We ran r2SCAN on Au2InGaO6 (space group C2/c, #15) (at a temperature of 300 K) and found that its phonon frequency below which 50% of the heat is carried for a grain size of 100 nm is 80 cm-1 and its phonon frequency below which 90% of the heat is carried for a grain size of 100 nm is 211 cm-1.

When Ca2SnS4 (space group Cmmm, #65) (at a temperature of 300 K) is calculated with r2SCAN+rVV10, the phonon frequency below which 50% of the heat is carried for a grain size of 100 nm is 92 cm-1 and the phonon frequency below which 90% of the heat is carried for a grain size of 100 nm is 210 cm-1.

We ran r2SCAN+rVV10 on Ca6TeSe5 (space group C2/m, #12) (at a temperature of 300 K) and found that its phonon frequency below which 50% of the heat is carried for a grain size of 100 nm is 79 cm-1 and its phonon frequency below which 90% of the heat is carried for a grain size of 100 nm is 132 cm-1.

We ran r2SCAN+U on Cs2NaCrF6 (space group R-3m, #166) (at a temperature of 300 K) and found that its phonon frequency below which 50% of the heat is carried for a grain size of 100 nm is 38 cm-1 and its phonon frequency below which 90% of the heat is carried for a grain size of 100 nm is 104 cm-1.